[HSE06-D3(BJ)//r²SCAN+rVV10] AlN(0001), with NH2 on three in four of the top Al atoms and NH3 on the rest, reaction N-H* + Ru(EtCp)(dmpd) → N-Ru(EtCp)* + Hdmpd (Ru(EtCp)(dmpd) = (2,4-dimethylpentadienyl)(ethylcyclopentadienyl)ruthenium), 1.00 nm² cell (remark: r2SCAN+rVV10 missed its lab check on barriers; a higher saddle may lie on the way; crowded by its periodic images; the polar slab has an unscreened field): reaction barrier from the adsorbed state = 2.97 eV, energy of the transition state with respect to the separated reactants = 2.14 eV